{"formula": "NaYS2 (10-14)/Cu2ZnSnS4 (001)", "xc": "r2SCAN+rVV10 with HSE06 band edges", "valence offset (film less substrate) [eV]": -1.06, "conduction offset (film less substrate) [eV]": 0.788}
{"formula": "BaSnO3 (100)/MgO (100)", "xc": "r2SCAN+rVV10", "work of separation [J/m²]": 2.42, "shortest distance across [Å]": 2.11, "interface dipole [eV]": 0.515}